{"compound": "hexagonal Sn2CGe", "space_group": "P6_3mc", "method": "r2SCAN+SOC", "density of states within about 0.2 eV of the Fermi level [states/eV per atom]": 0.166}